Calculated properties

| crystal | symmetry | theory | remark | result |
|---|---|---|---|---|
| rhombohedral ScCsSe2 | R3m | N12 | - | hole effective mass (harmonic mean over directions) 0.445 mₑ |
| monoclinic CaBaH2O2At2 | Cm | r²SCAN | - | hole effective mass (harmonic mean over directions) 0.934 mₑ; highest phonon frequency at q = 0 for the cell used in the calculation 3759 1/cm; excess enthalpy over a mechanical mixture of C2/m CaHOAt and C2/m BaHOAt 14.55 meV/atom |
| orthorhombic digallium pentatelluride (Ga2Te5) | Cmc2_1 | r²SCAN+D3(BJ) | doubtful | hole effective mass (harmonic mean over directions) 0.497 mₑ |
| Zn3HgSe2STe | Pm | r²SCAN+D4 | - | hole effective mass (harmonic mean over directions) 0.233 mₑ |
| trigonal MgSr2S3 | P-3m1 | mBEEF | - | hole effective mass (harmonic mean over directions) 0.619 mₑ |
| monoclinic Hg2Rb2TeSe | C2/m | r²SCAN | doubtful | hole effective mass (harmonic mean over directions) 1.608 mₑ |
| SrSnSSe | Pmm2 | HSE06 | doubtful | hole effective mass (harmonic mean over directions) 0.147 mₑ |
| monoclinic GaIn5As2P4 | C2 | r²SCAN | - | hole effective mass (harmonic mean over directions) 0.136 mₑ |
| Te2As2Se | R-3m | LDA | - | hole effective mass (harmonic mean over directions) 0.240 mₑ |
| tetragonal SrSiAs2 | I-42d | TM | - | hole effective mass (harmonic mean over directions) 0.276 mₑ |
| monoclinic TeSePtS6 | Cm | HSE06+D3(BJ) | - | hole effective mass (harmonic mean over directions) 0.776 mₑ; highest phonon frequency at q = 0 for the cell used in the calculation 367.3 1/cm |
| monoclinic Zn2Ge2PAs3 | C2 | r²SCAN | - | hole effective mass (harmonic mean over directions) 0.136 mₑ |
| Al4P3As | P3m1 | PBEsol | - | hole effective mass (harmonic mean over directions) 0.363 mₑ; arithmetic mean of the Voigt and Reuss shear moduli 42.46 GPa; modulus of elasticity (Hill average) 108.8 GPa; elastic stiffness c11 146.1 GPa; elastic stiffness c12 58.26 GPa |
| LiTaSe2 | P-6m2 | PBEsol | - | hole effective mass (harmonic mean over directions) 0.905 mₑ; elastic stiffness c11 164.2 GPa; elastic stiffness c12 36.33 GPa; elastic stiffness c13 34.53 GPa; elastic stiffness c33 130.0 GPa |
| tetragonal Li3NaO2 | P-4m2 | rMGGAC | doubtful | hole effective mass (harmonic mean over directions) 1.923 mₑ |
| InBr2I | P63/mmc | AM05 | - | hole effective mass (harmonic mean over directions) 1.442 mₑ |
| Ca2SeH2 | I4/mmm | BEEF-vdW | doubtful | hole effective mass (harmonic mean over directions) 0.765 mₑ |
| La2YC3O9F3 | Amm2 | LDA | doubtful | hole effective mass (harmonic mean over directions) 2.258 mₑ |
| trigonal PdV2SrS8 | P-3 | LDA+U | - | hole effective mass (harmonic mean over directions) 0.875 mₑ; arithmetic mean of the Voigt and Reuss shear moduli 20.94 GPa; modulus of elasticity (Hill average) 55.14 GPa; elastic stiffness c11 73.23 GPa; elastic stiffness c12 37.48 GPa |
| tetragonal In2Ni4Ti4SbAs | I-4 | r²SCAN | - | hole effective mass (harmonic mean over directions) 0.895 mₑ |
| monoclinic MgGeAs2O8 | C2/m | MVS | doubtful | hole effective mass (harmonic mean over directions) 2.019 mₑ |
| monoclinic NaKGe2H6 | Pm | PBEsol | - | hole effective mass (harmonic mean over directions) 1.447 mₑ; arithmetic mean of the Voigt and Reuss shear moduli 8.02 GPa; modulus of elasticity (Hill average) 20.00 GPa; highest phonon frequency at q = 0 for the cell used in the calculation 1714 1/cm; Hill-averaged Poisson ratio 0.247; longitudinal sound velocity v_l (polycrystalline) 3.126 km s⁻¹ |
| cubic Tl2PdBr6 | Fm-3m | r²SCAN | doubtful | hole effective mass (harmonic mean over directions) 1.173 mₑ |
| rhombohedral Zn4PbSe2Te3 | R3m | TASK | - | hole effective mass (harmonic mean over directions) 0.363 mₑ |